CoPd3 (space group R-3m) | GGA-PBEsol | unit-cell edge length a 2.698 Å | cell parameter along the c axis 26.05 Å | calculated density 11.47 g/cm³ | average nearest-neighbor distance 2.600 Å | minimum interatomic distance 2.567 Å
CdI2-type hafnium diselenide, freestanding sheet, 2 layers | rev-vdW-DF2 | mh* (harmonic average over directions) 0.177 m_e
monoclinic SnSi6 (space group Cm, no. 8), neutral Sn vacancy (V_Sn) (site 1 of 2), 42-atom cell, Sn-rich | r2SCAN meta-GGA (remark: doubtful: it includes the strain energy of another functional's geometry) | defect formation energy 2.26 eV
D88 Zr5Si3 | HISS | electronic density of states near the Fermi level (within about 0.4 eV) 0.334 states/eV per atom
tetragonal Pd5AgP (space group P4/mmm, no. 123), substitutional Pt on the Ag site (Pt_Ag), 1 in 4 | HSE06 hybrid DFT | ΔE_sub 0.20 eV
MgTiCu4 (space group F-43m), Hf substituting for Ti, 1 in 4 | AM05 | electronic density of states near the Fermi level (within about 0.4 eV) 0.629 states/eV per atom
Ba2Ca2Ag4Te3SF4 (space group I4mm) | HSE06 hybrid DFT | calculated density 5.948 g/cm³ | average nearest-neighbor distance 2.623 Å | unit-cell edge length a 6.091 Å | cell parameter along the c axis 19.22 Å | average distance from Te to its 4 nearest neighbors 2.886 Å | average distance from S to its 4 nearest neighbors 2.678 Å
hexagonal Ti5Si3N (space group P6_3/mcm, no. 193), neutral O in an interstitial position (O_i), 36-atom cell, from the pure elements | MACE-MPA-0 (machine-learned potential) | defect formation energy -2.08 eV
orthorhombic MoGe5N8 (space group Pmna, no. 53), far pair | GGA-PBEsol (remark: doubtful: the moment doesn't fit the electron count, so bands are partly filled on this k-mesh) | total spin moment ms of the cell 2.37 Bohr magnetons | max. atomic spin moment ms 0.670 Bohr magnetons
trigonal Ta5MoMn2Ga4C4 (space group P3m1, no. 156), middle pair | HSE06 hybrid DFT (remark: doubtful: it includes the strain energy of another functional's geometry) | pair interaction energy E_int (negative values indicate attraction) 0.169 eV
(100)-oriented monoclinic Ca3Pd2Au7 surface (space group C2/m, no. 12), 13.5 Å film | r2SCAN meta-GGA | work function 3.82 eV
hexagonal BaSi4O9 (space group P-6c2, no. 188), substitutional Ti on the Si site (Ti_Si) (4-fold site), 1 in 8 | HSE06 hybrid DFT | theoretical widest DOS gap near the Fermi level EF 5.598 eV | theoretical HOMO-LUMO energy gap ΔEHL 5.598 eV
(010)-oriented orthorhombic YSc2PtGa3Ge2 surface (space group Amm2, no. 38), 17.8 Å film | optB88-vdW (remark: doubtful: it includes the strain energy of another functional's geometry) | γ_surf 0.94 J/m^2
(11-20)-oriented rhombohedral Rh3Cu surface (space group R-3m, no. 166), 8.0 Å film | HSE06 hybrid DFT | theoretical energy band gap 0.00 eV
cubic Ba2LaRuS6 (space group Fm-3m, no. 225) | r2SCAN meta-GGA (remark: not the ground state; doubtful) | max. atomic spin moment ms 1.558 Bohr magnetons
rhombohedral ScCu9Ga2 (space group R-3m, no. 166), substitutional Al on the Ga site (Al_Ga), 1 in 8 | r2SCAN meta-GGA | ΔE_sub -0.40 eV
trigonal Ta4IrRuAl6 (space group P-3m1, no. 164) | BEEF-vdW (remark: doubtful: it includes the strain energy of another functional's geometry) | enthalpy of mixing ΔH_mix from the P63/mmc end members Ta2RuAl3 and Ta2IrAl3 -0.190 meV per atom
hexagonal Sc3Ru3BP2 (space group P-62m, no. 189) | GGA-PBEsol | enthalpy of formation -1.12 eV per atom
tetragonal Hf5In (space group P4/mmm, no. 123), substitutional Zr on the Hf site (Zr_Hf) (site 3 of 3), 1 in 20 | GGA-PBEsol | electronic density of states near the Fermi level (within about 0.4 eV) 1.068 states/eV per atom
monoclinic BeAs2 (space group P2_1/c, no. 14), neutral As vacancy (V_As) (site 1 of 4), 48-atom cell, As-rich | PET-OMat-S (machine-learned potential) | defect formation energy 2.69 eV
monoclinic InGa5P2As4 (space group Pm, no. 6) | GFN1-xTB (tight binding) | G_VRH 28.62 GPa | Young's modulus (Voigt–Reuss–Hill average) 74.63 GPa | highest Γ-point phonon frequency of the simulation cell 326.2 cm⁻¹ | enthalpy of mixing ΔH_mix from the Pm end members In3PAs2 and Ga3PAs2 -95.72 meV per atom | isotropic Poisson ratio (VRH) 0.304 | Vickers hardness HV from an empirical formula 4.321 GPa
cubic PdAuIn2 (space group Fm-3m, no. 225) | r2SCAN meta-GGA | average volume per atom 18.6 Å³ per atom
Pt2Se3Te (space group Pm), sheet, 2 layers | rVV10 | electronic density of states near the Fermi level (within about 0.2 eV) 0.195 states/eV per atom
TaAgS2 (space group P63/mmc) | r2SCAN meta-GGA | unit-cell edge length a 3.322 Å | cell parameter along the c axis 15.81 Å | calculated density 7.756 g/cm³ | average nearest-neighbor distance 2.419 Å | minimum interatomic distance 2.403 Å